Simulation summary

- Al3BC3 in P63cm, no. 185, Co incorporated on the Al sublattice (Co_Al), site 6c at 0.35 0 0.89, in the growth that favours it most: r2SCAN with HSE06 band edges formation energy for EF in the middle of the band gap 3.04 eV
- Si2ON2 in Cmc21, no. 36, native Si interstitial (Si_i), in the growth that favours it most: r2SCAN with HSE06 band edges formation energy for EF in the middle of the band gap 5.45 eV
- ScLiO2 in I41/amd, no. 141, vacant Sc site (Va_Sc), in the growth that favours it most: r2SCAN with HSE06 band edges (remark: further charges may be stable) formation energy for EF in the middle of the band gap 0.88 eV
- K3CO3F in R-3c, no. 167, Sr incorporated on the K sublattice (Sr_K), in the growth that favours it most: r2SCAN with HSE06 band edges (remark: further charges may be stable) formation energy for EF in the middle of the band gap -0.02 eV
- ZnCd2Se2S in Cmc21, no. 36, Fe incorporated on the Zn sublattice (Fe_Zn), in the growth that favours it most: r2SCAN+rVV10 with HSE06 band edges formation energy for EF in the middle of the band gap 0.24 eV
- Ca8SrAs6 in R-3, no. 148, Se incorporated on the As sublattice (Se_As), in the growth that favours it most: r2SCAN+rVV10 with HSE06 band edges (remark: further charges may be stable) formation energy for EF in the middle of the band gap 0.27 eV
- La2Se3O9 in Pnma, no. 62, vacant La site (Va_La), in the growth that favours it most: r2SCAN with HSE06 band edges (remark: further charges may be stable) formation energy for EF in the middle of the band gap 1.30 eV
- Ga2GeTe in I-42d, Te on Ge's site, in the growth that favours it most: r2SCAN+rVV10 with HSE06 band edges (remark: further charges may be stable) formation energy for EF in the middle of the band gap 1.32 eV
- cassiterite (SnO2), H incorporated on the O sublattice (H_O), in the growth that favours it most: r2SCAN with HSE06 band edges (remark: further charges may be stable) formation energy for EF in the middle of the band gap 0.63 eV
- AgMgVO4 in Pnma, N on O's site, site 8d at 0.11 0.55 0.68, in equilibrium with the phases into which the crystal would decompose: r2SCAN with HSE06 band edges formation energy for EF in the middle of the band gap 4.32 eV
- Rb2S2 in P-62m, no. 189, N incorporated on the S sublattice (N_S), site 2e at 0 0 0.32, in the growth that favours it most: r2SCAN+rVV10 with HSE06 band edges formation energy for EF in the middle of the band gap 3.34 eV
- BiInTeS2 in P21/m, N on Te's site, in the growth that favours it most: r2SCAN+rVV10 with HSE06 band edges formation energy for EF in the middle of the band gap 3.07 eV